First-principles data

Calculations on the Σ53 (6-41)[11-2] symmetric tilt grain boundary in CsCl-type IrAl with r2SCAN (remark: not checked against measurements) yield an ideal work of separation of 3.04 J/m^2.

With rev-vdW-DF2, we obtain for an adlayer of TiCp on Al-terminated Al3Ti(110) (1.87 nm² of surface per periodic cell) (remark: the program warned about an electronic state) a φ (coverage 1.6 nm⁻²) of 3.96 eV, a Bader net charge per adsorbed species (mean) at 1.6/nm² of 0.45 e, a φ (coverage 3.7 nm⁻²) of 3.87 eV, a Bader net charge per adsorbed species (mean) at 3.7/nm² of 0.36 e, a φ (coverage 4.3 nm⁻²) of 3.50 eV and a Bader net charge per adsorbed species (mean) at 4.3/nm² of 0.34 e.